First-principles data

1. TiN(111), with a full layer of NH in the places of the next N versus amorphous HfO2 with 6.7 OH per nm², initial uptake of tetrakis(tert-butoxo)hafnium with no inhibitor, precursor gas at 10 Pa: transition-state theory on rev-vdW-DF2//r2SCAN+rVV10 (no better than guessing on published processes) (remark: this method missed its lab check on sticking probabilities; first steps on ideal surfaces, not a film's selectivity; one patch of a glass that a learned potential made; this approach missed its lab check on selectivity; uptake on NH-covered TiN may be too high) uptake rate ratio, NH-covered TiN versus HfO2 (log10), at 150 °C -11.5, uptake rate ratio, NH-covered TiN versus HfO2 (log10), at 250 °C -11.1, uptake rate ratio, NH-covered TiN versus HfO2 (log10), at 350 °C -10.6